When FrCs4HBr4 (space group I4/m) (+3% uniaxial strain along [100]) is calculated with HSE06, the computed direct gap E$_g$,dir is 4.048 eV, the ΔE vs. the undeformed cell is 2.018 meV/atom and the σ$_{uniaxial}$ (tensile > 0) is 0.440 GPa.
When LaYTl$_2$S$_4$ (lanthanum yttrium thallium sulfide) (space group P2/m, No. 10) (+1.6% biaxial strain parallel to (001)) is calculated with DSH, the computed direct gap E$_g$,dir is 2.942 eV.
We ran HSE06 on K$_3$P (tripotassium phosphide) (space group P6$_3$/mmc, No. 194) and found that its computed direct gap E$_g$,dir is 0.888 eV.
When AgScGeO4 (space group #82) is calculated with PBE0, the computed direct gap E$_g$,dir is 4.785 eV.
We ran CAM-B3LYP on Cu$_2$SiO$_3$ (space group Cmc2$_1$, No. 36) (under biaxial strain of +1.6% in the (100) plane, other dimensions fixed) and found that its computed direct gap E$_g$,dir is 5.923 eV.
We ran HSE06+D3 on H$_2$Sb$_2$ZrO$_6$ (space group P$\bar{3}$m1, No. 164) and found that its computed direct gap E$_g$,dir is 4.965 eV.
We ran HSE06 on ordered InP$_{0.2}$As$_{0.2}$Sb$_{0.6}$ (space group Imm2, No. 44) and found that its computed direct gap E$_g$,dir is 0.299 eV.
We ran HSE06 on Pb$_3$Nb$_2$O$_8$ (lead niobium oxide) (space group R$\bar{3}$m, No. 166) (with the lattice vectors of Ba$_3$Nb$_2$O$_8$) and found that its computed direct gap E$_g$,dir is 4.413 eV.
We ran HSE06 on 2H-YCuO$_2$ (space group P6$_3$/mmc, No. 194) (under biaxial strain of +1% in the (0001) plane, other dimensions fixed) and found that its computed direct gap E$_g$,dir is 4.045 eV.
When In3Ga3SSe5 (space group Cm) is calculated with r2SCAN, the computed direct gap E$_g$,dir is 1.151 eV.
When ordered LiGaSe$_{1.5}$Te$_{0.5}$ (space group C2, No. 5) (+1% biaxial strain parallel to (010)) is calculated with HSE06, the computed direct gap E$_g$,dir is 2.916 eV.
When GaAlSb2 (space group P3m1) (+2% uniaxial strain along [0001]) is calculated with HSE06, the computed direct gap E$_g$,dir is 0.794 eV, the ΔE vs. the undeformed cell is 3.973 meV/atom and the σ$_{uniaxial}$ (tensile > 0) is 2.163 GPa.